DFT results

Calculations on hexagonal Pt2Ge in No. 194 (external pressure of 6 GPa) with LAK yield a density of states N(E) averaged over approximately EF ± 0.2 eV of 0.529 states/eV per atom.

Calculations on cubic Ni2CuSn in No. 216 (external pressure of 3 GPa) with DFT-PBEsol yield a density of states N(E) averaged over approximately EF ± 0.2 eV of 0.534 states/eV per atom and a mean Fermi speed of 6.355 10⁵ m/s.

With DFT-r2SCAN, we obtain for Ag5AuSn2 in Pm a density of states N(E) averaged over approximately EF ± 0.2 eV of 0.257 states/eV per atom.

Calculations on orthorhombic InAuO in No. 67 (-3% biaxial (100) strain at constant perpendicular cell length) with DFT-PBEsol yield a density of states N(E) averaged over approximately EF ± 0.2 eV of 0.104 states/eV per atom, an E(ε) − E(0) of 16.25 meV/atom and an avg. in-plane stress (+ = tension) of -4.434 GPa.

With LDA (VWN), we obtain for orthorhombic PtIrGeSi in No. 31 (ε_[010] = +2%, uniaxial) a density of states N(E) averaged over approximately EF ± 0.2 eV of 0.184 states/eV per atom.

With DFT (LDA), we obtain for tetragonal Cu4VO4 in No. 82 a density of states N(E) averaged over approximately EF ± 0.2 eV of 0.480 states/eV per atom.

With DFT (LDA), we obtain for TiW in P21/m (+1% biaxial strain in the (001) plane) a density of states N(E) averaged over approximately EF ± 0.2 eV of 1.163 states/eV per atom, a mean Fermi speed of 3.395 10⁵ m/s, an E(ε) − E(0) of 2.490 meV/atom and an avg. in-plane stress (+ = tension) of 2.683 GPa.

Calculations on cubic S (sulfur) in No. 221 (ε_[111] = +1.5%, uniaxial) with TPSS yield a density of states N(E) averaged over approximately EF ± 0.2 eV of 0.476 states/eV per atom and a mean Fermi speed of 14.79 10⁵ m/s.

With DFT-PBE, we obtain for rhombohedral BaAu4Bi2 in No. 166 (under biaxial strain of -1% in the (0001) plane) a density of states N(E) averaged over approximately EF ± 0.2 eV of 0.344 states/eV per atom, an E(ε) − E(0) of 1.358 meV/atom and an avg. in-plane stress (+ = tension) of -0.712 GPa.

Calculations on RuCo2NiSi4 in R-3m with WC yield a density of states N(E) averaged over approximately EF ± 0.2 eV of 0.390 states/eV per atom.

With DFT-r2SCAN, we obtain for hexagonal MoPt in No. 187 a density of states N(E) averaged over approximately EF ± 0.2 eV of 0.712 states/eV per atom and a mean Fermi speed of 5.979 10⁵ m/s.

Calculations on rhombohedral CuIn in No. 166 (external pressure of 15 GPa) with DFT (LDA) yield a density of states N(E) averaged over approximately EF ± 0.2 eV of 0.323 states/eV per atom and a mean Fermi speed of 11.95 10⁵ m/s.

Calculations on Hf3VCN3 in Amm2 with LAK yield a density of states N(E) averaged over approximately EF ± 0.2 eV of 0.277 states/eV per atom, a spin polarization near the Fermi level of 18.36 % and a largest on-site spin moment of 1.915 μ_B.

With LAK, we obtain for tetragonal ordered CoGa0.5Al0.5 in No. 123 a density of states N(E) averaged over approximately EF ± 0.2 eV of 0.417 states/eV per atom and a mean Fermi speed of 2.441 10⁵ m/s.

Calculations on rhombohedral Nb2CO in No. 166 (ε_[1-100] = -1%, uniaxial) with DFT-PBE yield a density of states N(E) averaged over approximately EF ± 0.2 eV of 0.289 states/eV per atom and a mean Fermi speed of 7.340 10⁵ m/s.

Calculations on orthorhombic Ag3Cu2NiSn2 in No. 25 (under biaxial strain of -1% in the (010) plane) with DFT-PBEsol yield a density of states N(E) averaged over approximately EF ± 0.2 eV of 0.343 states/eV per atom and an avg. in-plane stress (+ = tension) of -1.694 GPa.

With DFT-PBEsol, we obtain for tetragonal Ni3AuIn2 in No. 107 a density of states N(E) averaged over approximately EF ± 0.2 eV of 0.660 states/eV per atom.

Calculations on cubic TiWCo4 in No. 216 with WC yield a density of states N(E) averaged over approximately EF ± 0.2 eV of 1.768 states/eV per atom and a largest on-site spin moment of 0.009 μ_B.

Calculations on orthorhombic LiSn3O4 in No. 65 (external pressure of 20 GPa) with DFT (LDA) (remark: doubtful: it relaxed to a cell whose proportions differ from the given one's by over 8%) yield a density of states N(E) averaged over approximately EF ± 0.2 eV of 0.264 states/eV per atom.

With DFT-PBE, we obtain for cubic Zr6PtZn in No. 200 a density of states N(E) averaged over approximately EF ± 0.2 eV of 1.264 states/eV per atom.

Calculations on orthorhombic Ni3Pd3Sn2 in No. 25 with DFT-PBEsol yield a density of states N(E) averaged over approximately EF ± 0.2 eV of 0.546 states/eV per atom.

With DFT (LDA), we obtain for monoclinic Nb2W2Mo in No. 8 (under biaxial strain of -3% in the (001) plane) a density of states N(E) averaged over approximately EF ± 0.2 eV of 0.502 states/eV per atom.

Calculations on NiWSi4 in F222 with DFT-PBE yield a density of states N(E) averaged over approximately EF ± 0.2 eV of 0.686 states/eV per atom.

With DFT-PBE, we obtain for tetragonal TaNiAl2 in No. 119 (ε_[110] = +1%, uniaxial) a density of states N(E) averaged over approximately EF ± 0.2 eV of 0.783 states/eV per atom, a mean Fermi speed of 3.163 10⁵ m/s, an E(ε) − E(0) of 1.058 meV/atom and a longitudinal stress in uniaxial tension (+) or compression (−) of 2.247 GPa.